First-principles data

formula  space group  method  result
TiNbAu  P4/nmm  hybrid DFT (HSE06)  N(E) within ~0.2 eV of EF 0.695 states/eV per atom
V₃IrGeSi₃  R3  N12  N(E) within ~0.2 eV of EF 0.798 states/eV per atom
Mo₂CoP  Amm2  SCAN+rVV10  N(E) within ~0.2 eV of EF 0.252 states/eV per atom; Fermi velocity averaged over the Fermi surface 2.810 10⁵ m/s
La₂InGa₃Al₄  Amm2  HSE12s  N(E) within ~0.2 eV of EF 0.452 states/eV per atom